Calculations on an In atom (bonded to 5 O; 2.29 Å from the defect) at an O vacancy holding one H (charge +1; as H on metal; the missing O was bonded to 4 In; nearest metals In at 2.1 Å, In at 2.3 Å, In at 2.3 Å, In at 2.5 Å and In at 3.1 Å) in In-Ga-Zn oxide (amorphous, 3:1:1 metal atomic ratio) with DFT-r2SCAN (remark: not checked against measurements; a learned potential made the glass; without the cell's charged background, about 0.2 eV higher per unit of positive charge; with the core hole its sign may differ) yield an initial-state In 1s core-level binding energy shift relative to the In average in the defect-free film of -0.25 eV and an In 1s BE shift (initial state only, same atom, defective minus pristine) of 0.19 eV.
Calculations on an In atom (bonded to 5 O; 3.31 Å from the defect) at an O vacancy holding two H (charge 0; as two H on metals; the missing O was bonded to 1 In and 2 Zn; nearest metals Zn at 1.9 Å, In at 2.1 Å, Zn at 2.1 Å, Zn at 2.8 Å and Zn at 3.0 Å) in In-Ga-Zn oxide (amorphous, 5:1:6 metal atomic ratio) with DFT-r2SCAN (remark: not checked against measurements; a learned potential made the glass; includes a lasting rearrangement of the glass; with the core hole its sign may differ) yield an initial-state In 1s core-level binding energy shift relative to the In average in the defect-free film of -0.31 eV and an In 1s BE shift (initial state only, same atom, defective minus pristine) of 0.05 eV.
With DFT-r2SCAN, we obtain for an In atom (bonded to 6 O; 3.69 Å from the defect) at an O vacancy (charge +2; the missing O was bonded to 3 In and 1 Ga; nearest metals In at 2.0 Å, In at 2.2 Å, Ga at 2.4 Å, In at 2.8 Å and Zn at 3.6 Å) in a-InGaZnO₄ at a low density of 4.75 g/cm³ (remark: not checked against measurements; a learned potential made the glass; includes a lasting rearrangement of the glass; without the cell's charged background, about 0.2 eV higher per unit of positive charge; with the core hole its sign may differ) an initial-state In 1s core-level binding energy shift relative to the In average in the defect-free film of 0.41 eV and an In 1s BE shift (initial state only, same atom, defective minus pristine) of 0.03 eV.
With DFT-r2SCAN, we obtain for an In atom (bonded to 6 O; 3.86 Å from the defect) at interstitial H (charge +1; as a hydroxyl; nearest metals In at 2.5 Å, In at 2.6 Å, In at 2.8 Å, In at 2.9 Å and Ga at 3.1 Å) in amorphous In-Ga-Zn oxide (In:Ga:Zn = 2:3:1) (remark: not checked against measurements; a learned potential made the glass; without the cell's charged background, about 0.2 eV higher per unit of positive charge; with the core hole its sign may differ) an initial-state In 1s core-level binding energy shift relative to the In average in the defect-free film of 0.18 eV and an In 1s BE shift (initial state only, same atom, defective minus pristine) of 0.06 eV.
With DFT-r2SCAN, we obtain for an In atom (bonded to 6 O; 2.82 Å from the defect) at interstitial H (charge -1; as H on metal; nearest metals In at 1.7 Å, Ga at 2.6 Å, In at 2.8 Å, In at 3.0 Å and In at 3.4 Å) in amorphous In-Ga oxide (In:Ga = 2:1) (remark: not checked against measurements; a learned potential made the glass; usually not the lowest form at this charge; includes a lasting rearrangement of the glass; without the cell's charged background, about 0.2 eV higher per unit of positive charge; with the core hole its sign may differ) an initial-state In 1s core-level binding energy shift relative to the In average in the defect-free film of -0.17 eV and an In 1s BE shift (initial state only, same atom, defective minus pristine) of 0.03 eV.
Calculations on an In atom (with a share of the trapped electrons; neighbours O at 2.18, 2.21, 2.24 and 2.34 Å; nearest metal Zn at 2.72 Å; 3.32 Å from the defect) at interstitial H (charge -1; as a hydroxyl; nearest metals Zn at 2.5 Å, Zn at 2.6 Å, Zn at 2.7 Å, In at 2.9 Å and Zn at 3.2 Å) in amorphous In-Zn oxide (In:Zn = 1:1) with DFT-r2SCAN (remark: not checked against measurements; a learned potential made the glass; it may ionize in a larger cell; metals trap two of the electrons, and in HSE06 such forms are almost never as stable as charge +1; without the cell's charged background, about 0.2 eV higher per unit of positive charge; with the core hole its sign may differ) yield an initial-state In 1s core-level binding energy shift relative to the In average in the defect-free film of 0.17 eV and an In 1s BE shift (initial state only, same atom, defective minus pristine) of 0.34 eV.
Calculations on an In atom (bonded to 6 O; 2.99 Å from the defect) at interstitial H (charge +1; as a hydroxyl; nearest metals In at 2.7 Å, In at 2.7 Å, In at 2.8 Å, In at 2.9 Å and In at 3.0 Å) in amorphous In-Ga oxide (In:Ga = 3:1) with DFT-r2SCAN (remark: not checked against measurements; a learned potential made the glass; includes a lasting rearrangement of the glass; without the cell's charged background, about 0.2 eV higher per unit of positive charge; with the core hole its sign may differ) yield an initial-state In 1s core-level binding energy shift relative to the In average in the defect-free film of -0.16 eV and an In 1s BE shift (initial state only, same atom, defective minus pristine) of -0.03 eV.
With DFT-r2SCAN, we obtain for an In atom (bonded to 6 O; to 5 O without the defect; 2.91 Å from the defect) at interstitial H (charge -1; as a hydroxyl; nearest metals Ga at 2.3 Å, Ga at 2.6 Å, In at 2.6 Å, Ga at 2.7 Å and In at 2.7 Å) in a-In-Ga-O (cation ratio In:Ga = 1:1) (remark: not checked against measurements; a learned potential made the glass; metals trap two of the electrons, and in HSE06 such forms are almost never as stable as charge +1; includes a lasting rearrangement of the glass; without the cell's charged background, about 0.2 eV higher per unit of positive charge; with the core hole its sign may differ) an initial-state In 1s core-level binding energy shift relative to the In average in the defect-free film of -0.27 eV and an In 1s BE shift (initial state only, same atom, defective minus pristine) of -0.32 eV.
With DFT-r2SCAN, we obtain for an In atom (bonded to 5 O; 3.19 Å from the defect) at interstitial H (charge -1; as H on metal; nearest metals In at 1.9 Å, Zn at 2.0 Å, In at 2.2 Å, In at 3.2 Å and In at 3.2 Å) in amorphous In-Zn oxide (In:Zn = 1:2) (remark: not checked against measurements; a learned potential made the glass; usually not the lowest form at this charge; without the cell's charged background, about 0.2 eV higher per unit of positive charge; with the core hole its sign may differ) an initial-state In 1s core-level binding energy shift relative to the In average in the defect-free film of -0.07 eV and an In 1s BE shift (initial state only, same atom, defective minus pristine) of 0.00 eV.
Calculations on an In atom (bonded to 6 O; 3.69 Å from the defect) at interstitial H (charge -1; as H on metal; nearest metals In at 1.9 Å, In at 2.8 Å, In at 2.8 Å, In at 3.1 Å and In at 3.5 Å) in In₂O₃ (amorphous) with DFT-r2SCAN (remark: not checked against measurements; a learned potential made the glass; usually not the lowest form at this charge; without the cell's charged background, about 0.2 eV higher per unit of positive charge; with the core hole its sign may differ) yield an initial-state In 1s core-level binding energy shift relative to the In average in the defect-free film of -0.27 eV and an In 1s BE shift (initial state only, same atom, defective minus pristine) of 0.03 eV.
Calculations on an In atom (bonded to 5 O and 1 H; to 6 O without the defect; 2.26 Å from the defect) at an O vacancy holding one H (charge +1; as H on metal; the missing O was bonded to 2 In, 1 Ga and 1 Zn; nearest metals Ga at 1.9 Å, Zn at 2.1 Å, In at 2.3 Å, In at 2.7 Å and In at 3.2 Å) in In-Ga-Zn oxide (amorphous, 3:2:1 metal atomic ratio) with DFT-r2SCAN (remark: not checked against measurements; a learned potential made the glass; without the cell's charged background, about 0.2 eV higher per unit of positive charge; with the core hole its sign may differ) yield an initial-state In 1s core-level binding energy shift relative to the In average in the defect-free film of 0.67 eV and an In 1s BE shift (initial state only, same atom, defective minus pristine) of 0.29 eV.
With DFT-r2SCAN, we obtain for an In atom (bonded to 6 O; 3.56 Å from the defect) at interstitial H (charge +1; as a hydroxyl; nearest metals Zn at 2.4 Å, In at 2.5 Å, Zn at 2.7 Å, In at 2.7 Å and Ga at 3.0 Å) in In-Ga-Zn oxide (amorphous, 2:1:3 metal atomic ratio) (remark: not checked against measurements; a learned potential made the glass; includes a lasting rearrangement of the glass; without the cell's charged background, about 0.2 eV higher per unit of positive charge; with the core hole its sign may differ) an initial-state In 1s core-level binding energy shift relative to the In average in the defect-free film of -0.28 eV and an In 1s BE shift (initial state only, same atom, defective minus pristine) of 0.10 eV.
Calculations on an In atom (bonded to 5 O; to 6 O without the defect; 2.52 Å from the defect) at an O vacancy (charge +2; the missing O was bonded to 2 In and 1 Ga; nearest metals In at 2.5 Å, Ga at 2.6 Å, In at 2.6 Å, In at 3.2 Å and In at 3.5 Å) in In-Ga-Zn oxide (amorphous, 4:1:1 metal atomic ratio) with DFT-r2SCAN (remark: not checked against measurements; a learned potential made the glass; without the cell's charged background, about 0.2 eV higher per unit of positive charge; with the core hole its sign may differ) yield an initial-state In 1s core-level binding energy shift relative to the In average in the defect-free film of 0.30 eV and an In 1s BE shift (initial state only, same atom, defective minus pristine) of 0.45 eV.
With DFT-r2SCAN, we obtain for an In atom (bonded to 6 O; 3.73 Å from the defect) at an O vacancy holding one H (charge -1; as H on metal; the missing O was bonded to 3 In and 1 Zn; nearest metals In at 1.9 Å, In at 2.1 Å, In at 2.6 Å, Zn at 2.7 Å and In at 2.9 Å) in a-In-Zn-O (cation ratio In:Zn = 2:1) (remark: not checked against measurements; a learned potential made the glass; it may ionize in a larger cell; metals trap two of the electrons, and in HSE06 such forms are almost never as stable as charge +1; without the cell's charged background, about 0.2 eV higher per unit of positive charge; with the core hole its sign may differ) an initial-state In 1s core-level binding energy shift relative to the In average in the defect-free film of -0.19 eV and an In 1s BE shift (initial state only, same atom, defective minus pristine) of 0.06 eV.
Calculations on an In atom (bonded to 5 O and 1 H; to 5 O without the defect; 2.04 Å from the defect) at an O vacancy holding one H (charge +1; as H on metal; the missing O was bonded to 3 In and 1 Ga; nearest metals Ga at 1.9 Å, In at 2.1 Å, In at 2.3 Å, In at 2.7 Å and In at 3.6 Å) in a-In-Ga-O (cation ratio In:Ga = 1:2) with DFT-r2SCAN (remark: not checked against measurements; a learned potential made the glass; without the cell's charged background, about 0.2 eV higher per unit of positive charge; with the core hole its sign may differ) yield an initial-state In 1s core-level binding energy shift relative to the In average in the defect-free film of 0.48 eV and an In 1s BE shift (initial state only, same atom, defective minus pristine) of 0.42 eV.
Calculations on an In atom (bonded to 5 O; 3.63 Å from the defect) at an O vacancy holding two H (charge 0; as two H on metals; the missing O was bonded to 3 In; nearest metals In at 2.0 Å, In at 2.3 Å, In at 2.5 Å, Zn at 2.9 Å and In at 3.4 Å) in a-In-Zn-O (cation ratio In:Zn = 5:1) with DFT-r2SCAN (remark: not checked against measurements; a learned potential made the glass; with the core hole its sign may differ) yield an initial-state In 1s core-level binding energy shift relative to the In average in the defect-free film of -0.14 eV and an In 1s BE shift (initial state only, same atom, defective minus pristine) of 0.09 eV.